Simulation summary

Formula & Symmetry & Method & DOS within ~0.4 eV of EF [states/eV per atom] \\
\hline
cubic perovskite BaNbO3 & Pm-3m & HSE06 hybrid DFT & 0.195 \\